Computed values

fourth transition state in the aqueous cleavage of the Si-N bond of Si(OSiH3)2(NH2)-NHSiH3 (a cluster model of silicon oxynitride) by H2F3⁻, 3 further explicit waters, etchant at 1 mol/L, associative path; at this point: Si-N breaks
functional: B3LYP-D4/C-PCM
Si(central)–N(leaving) bond length: 2.877 Å
magnitude of the unstable-mode frequency: 81 1/cm

AlH(N(CH3)2)* → Al(N(CH3)2)* + H* on Al-terminated Ni2Al3(10-11)
functional: harmonic transition-state theory on RPBE//rev-vdW-DF2
remark: an earlier saddle may be higher
decadic logarithm of the forward rate coefficient in s⁻¹ at 200 °C: 7.4
decadic logarithm of the forward rate coefficient in s⁻¹ at 300 °C: 8.4
decadic logarithm of the forward rate coefficient in s⁻¹ at 400 °C: 9.1
log10 of the backward rate constant in site⁻¹ s⁻¹ at 300 °C and unit coverages: 9.2

gas-phase ion-pair formation e⁻ + Cr(CO)4(CNMe) → Cr(CO)3(CNMe)⁻ + CO⁺ + e⁻, CNMe: methyl isocyanide
functional: B2GP-PLYP-D3(BJ)//ωB97X-D3(BJ)
remark: not checked against measurements; spin-contaminated
Eth (thermochemical, 0 K): 14.68 eV

H interstitial close to the Ge(111)/GeO2 interface, 1.5 Å from interface 1 in a-GeO2, bonded to 1 O for q = +1 and to 1 O for q = -1
functional: r²SCAN
remark: one site in one model; one charge is only metastable; the H stays a proton, with its electrons on the stack's own atoms; the same calculation in HSE06 missed its lab check
ε(+1/0) − E_VBM, Ge: 0.37 eV
ε(0/-1) − E_VBM, Ge: 0.40 eV

diffusion of the interstitial B along the coincidence interface of tetragonal MoSi2(110) with Ta-terminated WC-type TaN(0001), 4:9 coincidence cell, rotation angle 0.1°, TaN strained by 2.8% and 2.5%
functional: r²SCAN
remark: this method missed its lab check; an idealized interface
segregation energy referenced to the identical defect in bulk MoSi2 (negative values favor segregation): -1.84 eV

h-BN (space group P63/mmc, #194), O-vacancy pair (ON–VB), at the measured lattice, charge -1, spin 1/2, about C2v symmetry, nucleus: N with 3 B at 1.44 to 1.49 Å, 2.47 Å from the atom with the most spin, mean of 2 alike
functional: PBEsol on HSE06 geometries
isotropic ¹⁴N hfcc: 8.34 MHz
axial part b of the ¹⁴N hyperfine interaction (A∥ = a_iso + 2b): 1.38 MHz
¹⁴N nuclear quadrupole coupling constant: 0.09 MHz
spin-up minus spin-down electron count in the atom's Voronoi cell: 0.022 electrons

near-interface N_O in an a-SiO2/a-InGaZnO4 stack, interface 1, depth 6.5 Å into a-InGaZnO4, CN(Ga) = 1, CN(In) = 1, CN(Zn) = 1
functional: HISS
remark: one site in one model; shallow levels aren't counted; includes a wider rearrangement of the stack; a lower state of another sort isn't counted; a more oxidized form may be more stable
lowest-formation-energy charge state with the Fermi level at the valence band edge of amorphous InGaZnO4: 5 e
thermodynamically stable charge state for EF at the a-InGaZnO4 CBM: -1 e

amorphous In-Zn oxide (In:Zn = 1:1), O atom (bonded to 3 In and 1 Zn; 3.31 Å from the defect) at an O vacancy holding two H (charge 0; as two H on metals; the missing O was bonded to 2 In and 2 Zn; nearest metals Zn at 2.0 Å, In at 2.1 Å, Zn at 2.5 Å, In at 2.7 Å and In at 3.4 Å)
functional: r²SCAN
remark: such values missed their lab check; a learned potential made the glass; the structure isn't a minimum in HSE06
C_Q (e²qQ/h) of ¹⁷O: -2.04 MHz
EFG tensor asymmetry: 0.78

non-crystalline InGaZnO4, O atom (bonded to 3 In and 1 Zn; 2.61 Å from the defect) at an O vacancy holding two H (charge 0; as one H on metal and a hydroxyl; the missing O was bonded to 3 In; nearest metals In at 2.0 Å, In at 2.2 Å, In at 2.3 Å, Zn at 3.0 Å and In at 3.2 Å)
functional: r²SCAN
remark: such values missed their lab check; a learned potential made the glass; includes a lasting rearrangement of the glass
C_Q (e²qQ/h) of ¹⁷O: 1.72 MHz
EFG tensor asymmetry: 0.78

monoclinic ZrO2 (space group P21/c, #14), C-Y pair (CO–YZr), charge 0, spin 1/2, on the O site with 3 Zr at a mean 2.09 Å, about C1 symmetry, nucleus: Zr with 7 O at 2.04 to 2.28 Å, 3.17 Å from the atom with the most spin
functional: HSE
⁹¹Zr quadrupole coupling constant CQ: -29.8 MHz
asymmetry parameter of the electric-field-gradient (EFG) tensor: 0.87
spin-up minus spin-down electron count in the atom's Voronoi cell: 0.012 electrons
s contribution to the site's PAW-sphere spin magnetisation: 0.003 electrons
atomic p spin population ρp (PAW sphere): 0.001 electrons
d-orbital spin population in the atom's PAW sphere: 0.008 electrons

Br-covered InP(110) at a coverage of 1.4 Br atoms/nm², starting from the clean surface, reaction HBr(g) → Br(surface) + 1/2 H2(g), A = 1.47 nm² per surface cell
functional: r2SCAN+rVV10
remark: this method missed its lab check on metals
cumulative average reaction energy up to this coverage, starting from zero: -0.95 eV

substitutional C on the Si site near the SiO2/4H-SiC(1-100) interface, interface 2, site 1.3 Å inside 4H-SiC, with 3 C and 1 O nearest neighbours bonded
functional: HSE
remark: one site in one model; one charge is only metastable; this method missed its lab check
+1/0 CTL referenced to the 4H-SiC VBM: -0.29 eV
+1/0 transition level below the CBM of 4H-SiC: 3.42 eV
Et − Ev (+1/0), a-SiO2: 2.21 eV
Ec − E(+1/0), amorphous SiO2: 5.26 eV
0/-1 CTL referenced to the 4H-SiC VBM: 4.04 eV
0/-1 transition level below the CBM of 4H-SiC: -0.91 eV

SiH2Cl2* → SiH2Cl* + Cl* over Si-terminated tetragonal WSi2(112) in the presence of 4.8 CH3 per nm², lateral cell area: 1.24 nm²
functional: RPBE//rev-vdW-DF2
remark: the barrier may be too high, as the path starts above the reactants' lowest state; the layer rearranges into a higher form than its reference, and a lower one may exist
energy of the activated complex relative to the reactant in the gas phase: 2.61 eV
ΔETS relative to the clean surface (gas-phase reference for both): 1.83 eV

GaAs, W interstitial (W_i), overall spin moment 2 μB when the defect charge is +2, 1 μB when it is +1
functional: DD-r2SCAN
remark: such values missed their lab check
luminescence band width at 0 K for capture of an electron by the defect with charge +2: 0.12 eV
emission linewidth at 0 K for hole capture by the +1 charge state: 0.12 eV

bare Cu(111), reaction TaCl5 → TaCl4* + Cl* (dissociative adsorption), 0.88 nm² cell
functional: r2SCAN+rVV10
remark: not checked against measurements
adsorption energy before reaction (negative if bound): -1.61 eV
reaction energy from separated reactants to product: -1.83 eV
energy of the product at the best site found, relative to the separated reactants: -2.04 eV

amorphous In-Ga-Zn-O (In:Ga:Zn = 3:2:1), H atom (neighbours Ga at 1.63 Å (which has 4 O), In at 1.84 Å (4 O); nearest O at 2.34 and 2.35 Å) at an O vacancy with one H 3.1 Å away (charge 0; as H on metal; the missing O was bonded to 2 In and 2 Ga; the metals nearest to the vacant site are Zn at 2.2 Å, In at 2.2 Å, In at 2.3 Å, In at 2.5 Å and Ga at 3.6 Å)
functional: LAK on r2SCAN geometries
remark: not checked against measurements; a learned potential made the glass; it may ionize in a larger cell; this form is never the stable one in HSE06
one-third of the trace of the ¹H hyperfine tensor: 26.3 MHz
principal hyperfine parameter Aii of ¹H (smallest in magnitude): 25.2 MHz
¹H hyperfine coupling tensor principal component (intermediate in magnitude): 25.7 MHz
largest-magnitude principal value of the ¹H hyperfine tensor: 28.0 MHz